Computed values

[DFT-LDA] P42/nmc-phase Hf0.5Zr0.5O2 with 3.12% Sr cation substitution, charge-compensated by vacancies on 1.56% of O sites, plus uncompensated vacancies on another 1.56% of O sites, fully relaxed Zr16Hf15SrO62 supercell, one special quasi-random structure (remark: the same calculation in r2SCAN+rVV10 missed its lab check; the tetragonal cell is distorted, and is tetragonal only on average): energy relative to the polar Pca21 phase = 11.0 meV per formula unit